| Formula | Symmetry | Functional | Result |
|---|---|---|---|
| orthorhombic PdPtGe₄ | No. 30 | r²SCAN | density of states at the Fermi level 0.25 per eV per atom |
| FeNiIr6 | P4/mmm | r²SCAN | magnetic moment at the Ni site 0.89 μB |
| HoAlTeO6 | P-31c | r²SCAN | valence-band hole effective mass within the ab plane 5.1 m₀; m_h* along c 2.5 m₀ |
| tetragonal Gd₂Zn₂SbAsO₂ | No. 99 | r²SCAN | conduction-band density-of-states effective mass 0.26 m₀; conduction band effective density of states N_c at 300 K 3.3e+18 per cm³; energy separation to the next conduction band of the same spin 0.10 eV; exchange splitting between the conduction band minima of the two spin channels 0.07 eV; m_h 0.34 m₀; valence-band density-of-states effective mass 2.5 m₀ |
| cubic TaNi₄Cu | No. 216 | r²SCAN | ε_1 at 633 nm -9.8; absorptive part ε_2 of the complex permittivity for 633 nm light 22 |
| rhombohedral Zr₂Pt₃Au₃ | No. 155 | r²SCAN | ⟨V_Bader⟩(Zr) 12.8 Å^3; ⟨V_Bader⟩(Pt) 19.5 Å^3; ⟨V_Bader⟩(Au) 19.1 Å^3 |
| monoclinic Bi₂MgPtO₆ | No. 14 | r²SCAN | conduction-band density-of-states effective mass 1.7 m₀; conduction band effective density of states N_c at 300 K 5.6e+19 per cm³; energy distance from the lowest conduction band to the next 0.00 eV; m_h 1.6 m₀; valence-band density-of-states effective mass 2.3 m₀; effective valence band density of states (300 K) 8.7e+19 per cm³ |
| cubic Ba₂RhSbO₆ | No. 225 | r²SCAN | ε_2 at 3 eV excluding the intraband (Drude) term 2.8; ε_2 at 5 eV excluding the intraband (Drude) term 4.2 |